Simulation summary

## α-cristobalite SiO2(101) with 4.9 single silanols per nm², band of the torsion of OH bonded to Si (one mode per cell) at the reacting site before the step O-Hf(OMe)3* + H2S → O-Hf(OMe)2(SH)* + MeOH (earlier: Hf(OMe)4 monomer binds at O-H and loses OMe as MeOH), 1.6 nm² cell
GGA-PBEsol results
remark: not checked against measurements
infrared intensity (per cell, field normal to the surface): 0.2 km/mol